First-principles data

[r2SCAN meta-GGA] Sb2 Se1 Sn2 Te4 in Cm: ΔEf = -0.17 eV/atom
[DFT-LDA] Ba1 O4 Y2 in Fd3̄m: ΔEf = -3.62 eV/atom
[MACE-MPA-0 (machine-learned potential)] Al2 As1 In1 Sb2 in P3m1: ΔEf = -0.17 eV/atom
[SevenNet-l3i5 (machine-learned potential)] Re2 S1 Se6 Te1 W2 in Pm (remark: doubtful: it includes the strain energy of another functional's geometry): ΔEf = -0.35 eV/atom
[r2SCAN meta-GGA] Pb3 S3 Se1 Sn1 in R3m: ΔEf = -0.61 eV/atom
[r2SCAN meta-GGA] K3O4Cl in I4/mmm: ΔEf = -1.13 eV/atom
[r2SCAN meta-GGA] In1 N3 Sc2 in P2/m: ΔEf = -1.42 eV/atom
[DFT (PBEsol)] Ba2 Ga1 Ni3 in Pmm2: ΔEf = -0.05 eV/atom